compound & case & theory & calculated direct band gap [eV] \\
\hline
Mg5CdS6 & thin (010)-oriented layer, approx. thickness: 11 Å, orientation: {110} (parent cubic basis), substitution: Se for outermost S & HSE06 & 1.827 \\